First-principles data

## P63mc GaN(10-10) on Fm-3m ScN(100)
r2SCAN+rVV10 results
work of separation (WoS): 1.24 J/m^2
minimum interfacial distance: 2.09 angstrom
interface dipole potential step ΔV: 1.10 eV

## Li4O10Si2Zn3 (C2221)
DFT (r2SCAN) results
cell volume per atom: 10.4 Å³/atom

## P-3m1 NiTe2(0001)/P63mc CdBr2(0001) [4H polytype] stack
r2SCAN+rVV10 results
remark: this method failed a lab check: work of separation
work of separation (WoS): 0.259 J/m^2

## I-42d CdSnP2(110)/Pm-3m UO3(110) stack
r2SCAN+rVV10 results
work of separation (WoS): 1.14 J/m^2
minimum interfacial distance: 2.14 angstrom
interface dipole potential step ΔV: -0.0162 eV

## Fm-3m SrS(100) with a P6/mmm NbAu2(11-20) overlayer
r2SCAN+rVV10 with HSE06 band edges results
remark: this method failed a lab check: a barrier's change between two metals on one substrate
Φ_Bn: 0.675 eV
Φ_Bp: 2.74 eV

## P42/mnm IrO2(101)/P63/mmc Ti3Al(10-10) stack
r2SCAN+rVV10 results
work of separation (WoS): 6.36 J/m^2
minimum interfacial distance: 1.93 angstrom
work function of IrO2 minus that of Ti3Al: 1.83 eV

## Fm-3m Al(100)/Fm-3m CeO2(111) stack
r2SCAN+rVV10 results
remark: this method failed a lab check: work of separation
work of separation (WoS): 1.58 J/m^2

## P-3m1 MgI2(0001) with a Fm-3m Co2FeAl(111) overlayer
r2SCAN+rVV10 with HSE06 band edges results
remark: this method failed a lab check: a barrier's change between two metals on one substrate
Φ_Bn: 0.789 eV
Φ_Bp: 3.35 eV

## I-42d ZnSnP2(110)/I-4 BAsO4(100) stack
r2SCAN+rVV10 results
work of separation (WoS): 0.604 J/m^2
minimum interfacial distance: 1.58 angstrom
interface dipole potential step ΔV: -0.641 eV

## Fm-3m SrO(100) on Cmce LaOS(110)
r2SCAN+rVV10 with HSE06 band edges results
VBO (SrO relative to LaOS): -1.34 eV
CBO (SrO relative to LaOS): 0.921 eV

## B2OSc2 (Amm2)
DFT (r2SCAN) results
work of adhesion W_ad on Mg(0001) (r2SCAN): 1.43 J/m^2
adhesion-to-cohesion ratio for contact with magnesium (0001) at the r²SCAN level: 1.17

## Fm-3m NaI(100)/Pa-3 MgSe2(100) stack
r2SCAN+rVV10 results
work of separation (WoS): 0.483 J/m^2
minimum interfacial distance: 2.84 angstrom
interface dipole potential step ΔV: -0.794 eV

## P-1 HfZrO4(001) [baddeleyite (001)]/P42/mmc PtS(101) interface
r2SCAN+rVV10 with HSE06 band edges results
VBO (HfZrO4 relative to PtS): -2.24 eV
CBO (HfZrO4 relative to PtS): 1.56 eV

## Fm-3m HfO2(110) on Pnma Sr3GeO(100)
r2SCAN+rVV10 with HSE06 band edges results
VBO (HfO2 relative to Sr3GeO): -4.45 eV
CBO (HfO2 relative to Sr3GeO): 0.328 eV

## O3W (Pnma), partner: Pd(001)
r2SCAN+rVV10 results
work of adhesion to Pd(001) (r2SCAN+rVV10): 1.02 J/m^2

## P63/mmc InGaO3(0001)/P-62m SrP(10-10) interface
r2SCAN+rVV10 with HSE06 band edges results
VBO (InGaO3 relative to SrP): -3.64 eV
CBO (InGaO3 relative to SrP): -1.48 eV

## Pm-3m TbZn(100)/Fm-3m KF(100) stack
r2SCAN+rVV10 results
minimum interfacial distance: 2.11 angstrom
interface dipole potential step ΔV: 2.21 eV

## Al0.4375In0.5625As/In0.25Ga0.75As0.25Sb0.75 heterostructure grown on InP(001)
HSE06 + SOC results
CBO (In0.25Ga0.75As0.25Sb0.75 relative to Al0.4375In0.5625As): 0.0708 eV
VBO (Al0.4375In0.5625As relative to In0.25Ga0.75As0.25Sb0.75): -0.961 eV
calculated E_g(Al0.4375In0.5625As): 1.29 eV
calculated E_g(In0.25Ga0.75As0.25Sb0.75): 0.403 eV

## B2F8Sr (P-4n2)
DFT (r2SCAN) results
formation enthalpy: -3.44 eV/atom
observed: B2F8Sr (phase not stated): formation enthalpy = -921 kcal/mol (298 K)

## GaAs/ZnTe0.5S0.5 heterostructure grown on GaAs(110)
HSE06 + SOC results
VBO (GaAs relative to ZnTe0.5S0.5): 0.458 eV
calculated E_g(GaAs): 1.30 eV
calculated E_g(ZnTe0.5S0.5): 2.20 eV

## Pnma MgB4(100)/P63/mmc MoSe2(0001) interface
r2SCAN+rVV10 with HSE06 band edges results
VBO (MgB4 relative to MoSe2): 1.75 eV
CBO (MgB4 relative to MoSe2): 1.02 eV

## CaIn2 (P63/mmc)
DFT (r2SCAN) results
formation enthalpy: -0.59 eV/atom

## R-3 NaBiO3(0001)/R-3c Al2O3(0001) interface
r2SCAN+rVV10 with HSE06 band edges results
VBO (NaBiO3 relative to Al2O3): -1.44 eV
CBO (NaBiO3 relative to Al2O3): -7.00 eV

## Zn0.75Cd0.25O/ZnO heterostructure grown on ZnO(0001)
HSE06 + SOC results
remark: this method failed a lab check: barrier for holes
VBO (Zn0.75Cd0.25O relative to ZnO): 0.0608 eV